An H atom (neighbours In at 1.82 Å (which has 3 O), In at 2.04 Å (4 O); nearest O at 2.64 and 2.67 Å; H at 2.29 Å) at an O vacancy holding two H (charge 0; as two H on metals; the missing O was bonded to 3 In; nearest metals In at 2.2 Å, In at 2.3 Å, In at 2.4 Å, In at 3.2 Å and In at 3.2 Å) in amorphous In2O3 was studied in HSE06 on r2SCAN geometries (remark: such values missed their lab check, which had only other elements; a learned potential made the glass), where its quadrupole coupling C_Q of ²H equals 0.068 MHz and its field-gradient asymmetry η equals 0.10.
Within DFT (PBEsol), the band of the bend of OH bonded to Ga and In (the higher in wavenumber of 2 such; one mode per cell) at the reacting site before the step O-MoO2Cl* + H2O → O-MoO2(OH)* + HCl (earlier: MoO2Cl2 binds at O-H and loses Cl as HCl) on amorphous InGaZnO₄ surface model (OH coverage = 6.9 nm⁻²) (1.2 nm² cell) (remark: not checked against measurements; one small patch, and a learned potential made the glass) is found to have an infrared intensity (per cell, field normal to the surface) of 0.2 km/mol.
A Si atom (bonded to 1 F at 1.59 Å, 2 O at 1.60 to 1.62 Å and 1 Si at 2.32 Å; bonded to the added F; 1.3 Å into the amorphous SiO2 from the interface) at a Si dangling bond (backed by two O and one Si) with added F (charge 0; 1.7 Å into the amorphous SiO2 from the interface) in a stack of SiO2 on Si0.75Ge0.25(110) strained to Si was studied in r2SCAN ΔSCF on HSE06 geometries (remark: atoms' shifts narrowly missed their lab check; one small model of the interface; the frozen core made Si's shifts 12% too large in test molecules), where its core-level Si 2p binding-energy shift (relative to the same atom without the defect) equals 0.84 eV.
Within LAK on r2SCAN geometries, GaAlAs₂ in the P-4m2 structure with 12.5% Cd occupancy of the Al sublattice (1.4×10²¹ cm⁻³) (ordered alloy, periodic array of neutral dopants, at the undoped r2SCAN lattice, no spin-orbit coupling) (remark: the same calculation in HSE06 missed its lab check) is found to have a rise of the absorption edge (undoped host with as many holes in rigid bands) of 0.330 eV, an optical effective mass (undoped host with as many holes in rigid bands) of 0.526 m_e and a unscreened plasma energy (undoped host with as many holes in rigid bands) of 1.89 eV.
Within ωB97X-D3(BJ), gaseous Sb(NEtMe)2(OH)⁻ (doublet, anion of: bis(ethylmethylamido)(hydroxo)antimony) (remark: the ion is at best metastable) is found to have a zero-point energy of 6.303 eV.
the breaking of the Si-N bond by H₂F₃⁻(aq) in SiN_x modeled as the cluster Si(OH)F₂-NHSiH₃ (3 further explicit waters, etchant at 1 mol/L, associative path) was studied in ωB97M-V/SMD//B3LYP-D4 (remark: this method missed its lab check), where its electronic energy of the reactant complex relative to the separated reactants equals -48.1 kJ/mol, its electronic energy of the first transition state relative to the separated reactants (Si-F forms) equals -47.3 kJ/mol, its electronic energy of the first intermediate relative to the separated reactants (adduct) equals -75.0 kJ/mol, its electronic energy of the second transition state relative to the separated reactants (2 H transfers) equals -58.7 kJ/mol, its electronic energy of the second intermediate relative to the separated reactants (adduct) equals -98.2 kJ/mol and its electronic energy of the product complex relative to the separated reactants equals -137.4 kJ/mol.
NH2 adsorbed on GaN(0001), with three Cl for every four top Ga atoms (coverage 0.95 per nm², intact) was studied in r2SCAN+rVV10 (remark: not checked against measurements; distant slab atoms move, so it may depend on the cell's size; the slab has an unscreened polarization field), where its adsorption energy (negative if bound) equals -1.61 eV.
Antisite indium on the phosphorus sublattice (InP) in zincblende InP (net spin 2 μB at charge +2 and 3 μB at charge +1) was studied in HISS (remark: the spin is unsure; from an extrapolated curve; such barriers missed their lab check, and real ones can be far lower), where its classical capture barrier from the configuration-coordinate curves (electron capture at charge +2) equals 0.25 eV.
Manganese at an interstitial site (Mnᵢ) in Aurivillius-phase SrBi₂Ta₂O₉ in Cmc2₁, orthorhombic was studied in r2SCAN meta-GGA (remark: a lower state may be missing), where its unpaired electrons (charge +7) equals 0.0, its unpaired electrons (charge +6) equals 1, its unpaired electrons (charge +5) equals 2, its unpaired electrons (charge +4) equals 3, its unpaired electrons (charge +3) equals 4 and its unpaired electrons (charge +2) equals 3.
Within r2SCAN+rVV10, Ni adatom on freestanding monolayer 1T-PtS₂ (remark: at one charge the adatom has sunk in, nearly as a split interstitial; the same atoms are lower as another defect; such values missed their lab check) is found to have a transition level above valence band (0/-1) of 1.88 eV, a transition level below conduction band (0/-1) of 0.18 eV and a transition level relative to the vacuum level (0/-1) of -4.80 eV.
Within HSE06+D3(BJ), a Mo vacancy near the amorphous HfO₂/monolayer MoS₂ interface (3.1 Å into the monolayer MoS2 from interface 2, at a site bonded to 6 S) (remark: one site in one model; not converged with the cell's size; a broken-symmetry spin state; this method missed its lab check; includes rebonding) is found to have a vertical level above valence band of monolayer MoS2 (charge +4 to +3) of 0.24 eV and a mass-weighted displacement ΔQ between the charge states (+4/+3) of 11.1 amu^½ Å.
The etch step *Zn + *SH + HI(g) → *Zn-I + H2S(g) (HI turning SH into H2S) on zinc-blende ZnS(110) with one H₂S per top Zn, two thirds intact and one third split into SH and H (1.22 nm² cell) was studied in r2SCAN+rVV10 (remark: not checked against measurements; includes a rearrangement after desorption), where its desorption energy of the gaseous product equals -0.46 eV.
Within r2SCAN+rVV10, initially bare Nb(110), after adsorbing 1.1 Br per nm² (0.92 nm² cell) is found to have a mean Bader charge (added Br bonded to 4 Nb) of -0.66 e and a mean Br-Nb bond length (added Br bonded to 4 Nb) of 2.869 Å.
Within transition-state theory with Eckart tunneling on ωB97M-V//ωB97X-D3(BJ), the reaction of Rh(CH₂CHCH₂)(CO)₂ with CH₃CH₂OH to form Rh(CH₃CH₂O)(CO)₂ and CH₃CHCH₂ in the gas phase (remark: this method missed its lab check on rates) is found to have a log10 of the rate constant in cm³ molecule⁻¹ s⁻¹ (100 °C, high-pressure limit) of -23.9, a log10 of the rate constant in cm³ molecule⁻¹ s⁻¹ (200 °C, high-pressure limit) of -22.0, a log10 of the rate constant in cm³ molecule⁻¹ s⁻¹ (300 °C, high-pressure limit) of -20.8 and a log10 of the rate constant in cm³ molecule⁻¹ s⁻¹ (400 °C, high-pressure limit) of -19.9.
Interstitial Si in Zn4SeS3 in P-43m (an ordered alloy) was studied in HSE06 hybrid DFT (remark: a lower state may be missing; the host's gap may be too narrow; the guest may have taken a host atom's site; this method missed its lab check), where its transition level above valence band (+4/+2) equals 1.01 eV and its transition level below conduction band (+4/+2) equals 2.02 eV.
Within r2SCAN meta-GGA, Sc migration by the vacancy mechanism in Ti3SiC2 in P63/mmc (on Si's site, paired with a vacancy of Si) (remark: not checked against measurements) is found to have a solute-vacancy binding energy (positive if they attract) of -0.08 eV.
Within PBEsol ΔSCF on r2SCAN+rVV10 geometries, a C atom (in CO; bonded to O, and to Al of the surface) of the adsorbed product of the step Co(C5H5)(CO)* → Co(C5H5)* + CO* (earlier: CoCp(CO)2 dissociates at its bond to CO) on clean Al(111) surface (coverage 0.91 per nm²) (remark: its lab check passed, but had no case like this; the product may have lower forms) is found to have a core-level C 1s binding energy (from the Fermi level, calibrated to one measured line) of 285.77 eV.
Within r2SCAN ΔSCF on r2SCAN+rVV10 geometries, an F atom (bonded to 3 Cu of the surface) of the adsorbed product of the step MoF6 → MoF5* + F* on clean Cu(111) surface (coverage 1.14 per nm²) (remark: its lab check passed, but had no case like this; may be in another magnetic state; the product may have lower forms) is found to have a core-level F 1s binding energy (from the Fermi level, calibrated to one measured line) of 682.54 eV.
Within transition-state theory on r2SCAN+rVV10, a single Co adatom at an A step (with a square microfacet) of Ag(111) (remark: this method missed its lab check on barriers) is found to have a rate per path of descending the step by a hop (25 °C) of 1600 s⁻¹, a rate per path of descending the step by a hop (100 °C) of 110000 s⁻¹, a rate per path of descending the step by a hop (250 °C) of 1.4e+07 s⁻¹ and a rate per path of descending the step by a hop (400 °C) of 2.1e+08 s⁻¹.
Within r2SCAN-D4//ωB97X-D3(BJ), the gas-phase ligand exchange Rh(C2H4)2(acac) + Si2H6 → RhH(C2H4)2 + CH3C(O)CHC(CH3)OSiH2SiH3 (acac: acetylacetonate) (remark: not checked against measurements) is found to have a reaction enthalpy at 298 K of 111.1 kJ/mol.
Within r2SCAN meta-GGA, Sb migration by the vacancy mechanism in OsAl in Pm-3m (on Al's site, paired with a vacancy of Al) is found to have a Bader charge of Sb (at the transition state) of 0.69 e, a magnetic moment of Sb (at the transition state) of 0 μB, a relaxation volume (at the transition state) of 7.7 Å³, a shortest Sb-Os distance (at the transition state) of 2.61 Å and a shortest Sb-Al distance (at the transition state) of 3.03 Å.
Within HSE06-D3(BJ)//r2SCAN+rVV10, the reaction Sn-O-H* + SiCl4 → Sn-O-SiCl3* + HCl (next cycle's ligand exchange; following O-H* + SnCl4 → O-SnCl3* + HCl and then O-SnCl3* + H2O → O-SnCl2(OH)* + HCl and then O-SnCl2(OH)* + H2O → O-SnCl(OH)2* + HCl and then O-SnCl(OH)2* + H2O → O-Sn(OH)3* + HCl; the grafted Sn is bonded to one O and one OH of the surface) on low-cristobalite SiO₂(101) carrying 4.9 single (Q³) SiOH groups per 100 Å² (1.63 nm² cell) (remark: the starting surface has a lower form) is found to have a calculated gap of the thin slab with its surface states (before the step) of 6.18 eV, a highest occupied level of the slab (before the step, relative to vacuum) of -8.82 eV, a lowest unoccupied level of the slab (before the step, relative to vacuum) of -2.64 eV, a calculated gap of the thin slab with its surface states (at the transition state) of 4.33 eV, a calculated gap of the thin slab with its surface states (after the step, with any gaseous product gone) of 5.94 eV and a highest occupied level of the slab (after the step, with any gaseous product gone, relative to vacuum) of -8.91 eV.
The O atom (of those within 4 Å) whose 1s level changes most at an O vacancy (charge 0) in amorphous In-Ga-Zn oxide (In:Ga:Zn = 1:4:1) was studied in HSE06 on r2SCAN geometries (remark: such values missed their lab check; a learned potential made the glass; some sites may ionize in a larger cell; some sites include a lasting rearrangement of the glass), where its size of the quadrupole coupling C_Q of ¹⁷O (mean over the 3 sites where it's bonded to 1 In, 1 Ga and 1 Zn) equals 5.30 MHz.
Within LAK on r2SCAN geometries, a Zn atom (bonded to 4 O; 3.33 Å from the defect) at an O vacancy with one H 3.9 Å away (charge -1; as H on metal; the missing O was bonded to 1 Ga and 3 Zn; the metals nearest to the vacant site are Zn at 1.5 Å, Zn at 1.6 Å, Zn at 1.8 Å, Zn at 2.0 Å and Zn at 3.3 Å) in amorphous Ga-Zn oxide (Ga:Zn = 1:2) (remark: such values missed their lab check; a learned potential made the glass; metals trap two of the electrons, and in HSE06 such forms are almost never as stable as charge +1) is found to have a quadrupole coupling C_Q of ⁶⁷Zn of 12.5 MHz.